Simulation summary

We ran r2SCAN+rVV10 on Ni_4 cluster on the clean TaC(100) surface (energetically best arrangement flat on the substrate) and found that its min. d(Ni–Ni), intracluster is 2.44 angstrom, its minimum distance to surface C atoms is 1.82 angstrom, its cluster charge by Bader (QTAIM) partitioning is -0.42 e, its m_s of the cluster (Hirshfeld, net) is 0.0 μB and its cluster/support interaction energy with the isolated cluster kept at its adsorbed geometry (positive for attraction) is 10.25 eV.